Compound, Symmetry, Theory, Remark, Result
MoV2TaP4, "Pmm2, orthorhombic", r²SCAN+D3(BJ)-ATM, -, volume 14.1 Å³/atom
TiNi4, I4/m, DFT-PBEsol, -, density of states within about 0.2 eV of the Fermi level 1.286 states/eV per atom; shear modulus (Hill average) 77.92 GPa; Young's modulus (Hill average) 208.4 GPa; elastic constant C11 305.8 GPa; elastic constant C12 152.8 GPa; elastic constant C13 183.0 GPa
BiInSe2, "R3m, rhombohedral", PET-OMAD-S (machine-learned potential), -, bulk modulus 37 GPa
CuMo, "P4/mmm, tetragonal", PET-OMAD-S (machine-learned potential), without LO-TO splitting, highest zone-center phonon frequency 247 cm-1